{"compound": "3C-SiC (F-43m) with Mn on 3.12% of the C sites (1.5×10²¹ cm⁻³)", "system": "periodic array of neutral dopants, at the undoped r2SCAN lattice, site symmetry m, no spin-orbit coupling", "method": "HSE06 on r2SCAN geometries", "remark": "not checked against measurements; another form is close in energy, and other methods may prefer it", "calculated mean energy of the fourth-lowest minority-spin impurity band in the gap (above the valence band edge) [eV]": 1.75, "calculated bottom of the fourth-lowest minority-spin impurity band in the gap (above the valence band edge) [eV]": 1.65, "calculated top of the fourth-lowest minority-spin impurity band in the gap (above the valence band edge) [eV]": 1.87, "filling of the fourth-lowest minority-spin impurity band in the gap [%]": 100, "share on Mn of the fourth-lowest minority-spin impurity band in the gap [%]": 63, "share on Mn's neighbors of the fourth-lowest minority-spin impurity band in the gap [%]": 10}